Calculations on Ca₃Ge₄Mg₄ (Immm) with r2SCAN (remark: metallic, and in good metals electrons carry most of the heat) yield a bulk/shear modulus ratio of 1.27, a speed of sound (longitudinal) of 5.61 km s⁻¹, a transverse elastic wave velocity vt of 3.48 km s⁻¹, a mean acoustic wave velocity of 3.83 km s⁻¹, a Debye temperature of 405 K and a theoretical minimum κL of 0.88 W/mK.
Calculations on LaPt4Al6 (P-6m2) with r2SCAN (remark: metallic, and in good metals electrons carry most of the heat) yield a bulk/shear modulus ratio of 2.53, a speed of sound (longitudinal) of 4.90 km s⁻¹, a transverse elastic wave velocity vt of 2.49 km s⁻¹, a mean acoustic wave velocity of 2.79 km s⁻¹, a Debye temperature of 323 K and a theoretical minimum κL of 0.83 W/mK.
Calculations on C₂InSV₄ (P6̄m2) with r2SCAN (remark: metallic, and in good metals electrons carry most of the heat) yield a bulk/shear modulus ratio of 1.57, a speed of sound (longitudinal) of 7.21 km s⁻¹, a transverse elastic wave velocity vt of 4.23 km s⁻¹, a mean acoustic wave velocity of 4.69 km s⁻¹, a Debye temperature of 607 K and a theoretical minimum κL of 1.6 W/mK.
Calculations on Al₄PtRhSc₂ (Amm2) with r2SCAN (remark: metallic, and in good metals electrons carry most of the heat) yield a bulk/shear modulus ratio of 2.12, a speed of sound (longitudinal) of 5.70 km s⁻¹, a transverse elastic wave velocity vt of 3.07 km s⁻¹, a mean acoustic wave velocity of 3.42 km s⁻¹, a Debye temperature of 395 K and a theoretical minimum κL of 0.99 W/mK.